Calculated properties

At the r2SCAN+rVV10 level, the band of the antisymmetric stretch of H bonded to B and Si (mixed with the symmetric stretch of H bonded to B and Si; one mode per cell) at the reacting site after the step B2H6(g) → BH3* + BH3(g) (at the two atoms of one dimer (bare Si and bare Si)) on Si(001)-(2×1) surface terminated with hydrogen except at the reaction site (2.4 nm² surface cell) (remark: not checked against measurements; this method's intensities are noisy on Si and Ge, and weak ones by twofold or more; the product may have lower forms) shows an out-of-plane IR intensity per cell of 1.4 km/mol.